Computed values

GGA-PBEsol run on Q³ α-cristobalite SiO2(101) surface (4.9 SiOH nm⁻²), band of the symmetric Si-C stretch of CH3 bonded to Si (mixed with the symmetric Si-O stretch of O bonded to two Si; one mode per cell) at the reacting site before the step O-SiMe3* + ZnEt2 → O-ZnEt* + SiMe3Et (earlier: SiMe3(NMe2) binds at O-H and loses NMe2 as HNMe2), 1.6 nm² surface cell (remark: such values missed their lab check in r2SCAN+rVV10; less sure, as it couples to atoms that were held) finished: harmonic wavenumber = 586 cm-1
rev-vdW-DF2 run on hydroxylated (001) surface of monoclinic HfO2 with 7.6 bridging OH groups per nm², band of the antisymmetric Hf-O stretch of O bonded to three Hf (the 2nd highest in wavenumber of 3 such; one mode per cell) at the reacting site before the step O-H* + (O)2HfCl2* → (O)3HfCl* + HCl (earlier: HfCl4 binds at O-H and loses Cl as HCl, then the grafted group loses Cl as HCl to another O-H; one surface proton had also moved), 1.1 nm² surface cell (remark: such values missed their lab check in r2SCAN+rVV10) finished: harmonic wavenumber = 629 cm-1
PBEsol at r2SCAN's lattice run on ordered Hf0.5Zr0.5O2 in Pc, complex formed by Si replacing Hf and N replacing O (Si_Hf–N_O), polar orthorhombic phase, Hf and Zr in alternate (001) planes, charge -1, at a 4-fold site of O, C1 symmetry, local vibrational mode: the highest of 3, mainly a stretch of Si-N (remark: its lab check passed, but had no case like this) finished: harmonic wavenumber = 976 cm-1
rev-vdW-DF2 run on uncovered (111) face of iridium, band of the antisymmetric Pt-C stretch of CH3 bonded to Pt (2 modes per cell) at the reacting site after the step Pt(MeCp)Me3 → C9H15Pt* + H* (Pt(MeCp)Me3 dissociates at a C-H bond of the ring's methyl), 1.0 nm² surface cell (remark: such values missed their lab check in r2SCAN+rVV10; the product may have lower forms) finished: harmonic wavenumber (intensity-weighted mean) = 533 cm-1
HSE06 at r2SCAN's lattice run on beta-Ga2O3 in C2/m, Li on Ga's site next to N on O's site, charge +2, at a 3-fold site of O and a 4-fold site of Ga, C1 symmetry, local vibrational mode: the 2nd highest of 3, an asymmetric O-N-O stretch (remark: its lab check passed, but had no case like this) finished: harmonic wavenumber (80-site cell, one k-point) = 1064 cm-1
PBEsol at r2SCAN's lattice run on wurtzite zinc oxide in P63mc, complex formed by interstitial Li and Li replacing Zn (Li_i–Li_Zn), charge 0, Cs symmetry, local vibrational mode: the 2nd highest of 8, shared by the defect's Li and Li (remark: its lab check passed, but had no case like this; the structure may be metastable in r2SCAN) finished: harmonic wavenumber = 633 cm-1
GGA-PBEsol run on amorphous Si3N4 surface terminated with 4.3 NH2 and 4.3 NH groups per nm², band of the antisymmetric Si-N stretch of N bonded to Hf and three Si (the lower in wavenumber of 2 such; one mode per cell) at the reacting site after the step N-H* + HfCl4 → N-HfCl3* + HCl, 1.2 nm² surface cell (remark: such values missed their lab check in r2SCAN+rVV10; one small patch, and a learned potential made the glass; the product may have lower forms) finished: harmonic wavenumber = 804 cm-1
r2SCAN+rVV10 run on uncovered (0001) face of ruthenium, band of the W-C stretch of C bonded to O and W (2 modes per cell) at the reacting site after the step W(CO)6 → W(CO)5* + CO*, 1.0 nm² surface cell (remark: such values missed their lab check in r2SCAN+rVV10; the product may have lower forms) finished: harmonic wavenumber (intensity-weighted mean) = 402 cm-1